Simulation summary

| Formula | Symmetry | Functional | Formation energy [eV per atom] |
|---|---|---|---|
| SnCuCs2TeSe3 | Cm | r2SCAN | -0.74 |